| Crystal | Space group | Case | Functional | Remark | Result |
|---|---|---|---|---|---|
| ZnFeSi₂N₄ | P2₁, No. 4 | - | r²SCAN | - | shear elastic modulus 111 GPa; Young's modulus (Y) 284 GPa |
| Zn₃GaS₄Cl (010) surface | Cmc2₁, No. 36 | - | r2SCAN+rVV10 | - | VBM depth below vacuum 7.7 eV |
| LiCoV4O8 | R3m | neutral O vacancy, O-rich | r²SCAN | - | defect formation energy 5.2 eV |
| Gd₃Ga₅O₁₂ garnet | - | - | r²SCAN | the magnetic order is undecided | max. atomic moment 6.88 μ_B; saturation magnetic polarisation Js 0.00 T; E(lowest non-FM order) − E(FM) -1 meV per magnetic atom |